Simulation summary

Formula  Symmetry  Case  Method  Remark  Result
Hf3PtS8  P2/m  sheet, 2 layers  TASK  -  hole effective mass (harmonic mean over directions) 0.599 m_0
Ba₂SrMg₃O₆  No. 5  -  HSEsol  doubtful  hole effective mass (harmonic mean over directions) 3.093 m_0
TlInCl₆  No. 5  -  r2SCAN+D3(BJ)  doubtful  hole effective mass (harmonic mean over directions) 1.877 m_0
ordered BaPb₃Se₂.₅S₁.₅  No. 139  -  r2SCAN  -  hole effective mass (harmonic mean over directions) 0.175 m_0
ordered Cs₀.₅K₀.₅MgSb  No. 99  -  LDA  -  hole effective mass (harmonic mean over directions) 0.483 m_0
SnSe (tin(II) selenide)  No. 11  2D slab, N = 4 layers  r2SCAN  doubtful: the cells may differ in a second way, such as a distortion that only some of them made, so their differences needn't come from the stated change  hole effective mass (harmonic mean over directions) 0.155 m_0
InAl₅As₆  No. 5  -  EV93  -  hole effective mass (harmonic mean over directions) 0.260 m_0
Cs₂SnZn₂Te₄  No. 12  -  LDA  -  hole effective mass (harmonic mean over directions) 0.774 m_0
LiCuAl₂Se₄  No. 121  -  PBEsol+D3  doubtful  hole effective mass (harmonic mean over directions) 0.599 m_0
AgTaSeS₂  No. 63  -  r2SCAN  doubtful: the gap is so narrow that the bands may be inverted  hole effective mass (harmonic mean over directions) 0.327 m_0
Y₂SSe₂  No. 71  -  mBEEF  -  hole effective mass (harmonic mean over directions) 0.488 m_0
FrAgSnCl₂F₄  No. 5  -  PBEsol  doubtful  hole effective mass (harmonic mean over directions) 5.854 m_0
Sr₅N₂S₂  No. 12  -  r2SCAN  -  hole effective mass (harmonic mean over directions) 2.303 m_0; Hill-averaged shear modulus G_H 26.28 GPa; E_VRH 67.55 GPa; Poisson's ratio (Hill) 0.285; longitudinal acoustic velocity (polycrystalline average) 4.744 km/s
InAl₂P₃  No. 9  -  TASK  -  hole effective mass (harmonic mean over directions) 0.355 m_0
AsSe₂  No. 12  2D slab, N = 5 layers  rVV10  -  hole effective mass (harmonic mean over directions) 0.349 m_0
ordered Sn₀.₅Ge₀.₂₅Si₀.₂₅O₂  No. 10  -  r2SCAN  -  hole effective mass (harmonic mean over directions) 1.415 m_0
LiAlSe2  I-42d  -  r2SCAN  -  hole effective mass (harmonic mean over directions) 0.600 m_0
CsVN₂  No. 227  -  r2SCAN  doubtful  hole effective mass (harmonic mean over directions) 0.288 m_0
Cs₂Te₃  No. 36  -  r2SCAN  -  hole effective mass (harmonic mean over directions) 1.254 m_0
Sn4GeSSe9  Cm  -  r2SCAN+D3(BJ)  -  hole effective mass (harmonic mean over directions) 0.415 m_0
ordered Cs₀.₅Rb₀.₅ICl₆  No. 166  -  LDA  -  hole effective mass (harmonic mean over directions) 0.585 m_0; highest phonon frequency at q = 0 for the cell used in the calculation 276.6 cm-1; CsICl₆–RbICl₆ mixing energy (R-3m endmembers as reference) -0.655 meV/atom
NaFeO₆I  No. 149  -  HSE06  -  hole effective mass (harmonic mean over directions) 2.311 m_0; maximum spin magnetic moment on a single atom 1.953 Bohr magnetons
Mg₂InAsN₄  No. 31  -  r2SCAN  doubtful  hole effective mass (harmonic mean over directions) 1.500 m_0
CaZn₂TeO₆  No. 146  -  r2SCAN  -  hole effective mass (harmonic mean over directions) 3.466 m_0